Computed values

When FeIr3Sn4 in R3 is calculated with PBEsol (remark: not the ground state), the volume per atom is 16.9 Å3/atom.

We ran GLLB-SC on ScB2N3 in #63 (at p = 4 GPa) and found that its calculated band gap Eg is 3.26 eV.

When Y6InGaC2 in Fm-3m (on the lattice of Y6AlGaC2) is calculated with PBEsol, the polycrystalline longitudinal elastic wave velocity vl is 5.682 km/s, the vt (polycrystal) is 3.526 km/s and the elastic-constant Debye temperature TD is 410.4 K.

When SrZrO3 in Amm2 is calculated with GW (G₀W₀@PBE), the calculated band gap Eg is 5.23 eV.

When In3Ga2AlN6 in #8 (uniaxially strained by +1% along [001]) is calculated with PBE, the volume per atom is 13.7 Å3/atom.

We ran PBEsol on Ti3Al3C5 in #194 and found that its DOS near EF (about ±0.4 eV) is 0.133 states/eV per atom.

When WO3 in Pm-3m (-1% uniaxial strain along [001]) is calculated with rev-vdW-DF2 (remark: without LO-TO splitting), the ω_max(Γ) is 620 cm⁻¹.

We ran PBE on Cs2SnBrClI4 in #107 (remark: doubtful) and found that its direction-averaged hole mass mh (harmonic mean) is 0.844 m_0.

When BeZnS2 in #160 (biaxially strained by +2% in the (0001) plane) is calculated with LDA, the effective mass of electrons is 0.41 m_0.

When a sheet of WMoO6 is calculated with rVV10 (remark: doubtful), the EA is 7.58 eV.

When ordered Ba0.5Sr0.5ZrO3 in #123 (biaxially strained by +3% in the (001) plane) is calculated with TPSS, the calculated band gap Eg is 3.12 eV.

When Y2Sc2AlN5 in #160 is calculated with PW91 (remark: doubtful: the gap is so narrow that the bands may be crossed or inverted), the calculated Eg^dir is 1.076 eV.

We ran PBEsol on ordered Sc0.5In0.5N in #166 (uniaxially strained by -2.25% along [0001]) and found that its calculated band gap Eg is 1.93 eV.

When ErNd4Ni2Ga in #140 is calculated with PBE, the volume per atom is 25.1 Å3/atom.

When BaBi2 in #63 is calculated with r²SCAN, the calculated band gap Eg is 0.00 eV.

When Ga2NSb in #156 (with the lattice vectors of Ga2NAs) is calculated with PBEsol (remark: doubtful), the DOS near EF (about ±0.2 eV) is 0.232 states/eV per atom.